First-principles data

InS (I4/mmm), Vac_S center by a hydrogen-like model (on r²SCAN's band mass) (remark: a hydrogen-like estimate) -> distance of the S vacancy's deepest level from a band edge, by DD-RSH-CAM 0.00 eV, defect's donor level by DD-RSH-CAM, below the conduction-band bottom 0.00 eV